First-principles data

Formula & Symmetry & Case & Method & Smallest germanium–germanium separation at maximum stress between atoms that were neighbours at zero strain [angstrom] & Length of the longest original Ge–Ge bond at the stress maximum [angstrom] \\
\hline
hexagonal Ge & P6₃/mmc, no. 194 & hexagonal-diamond structure, in tension along [0001], other stresses relaxed & r2SCAN meta-GGA & 2.49 & 2.89 \\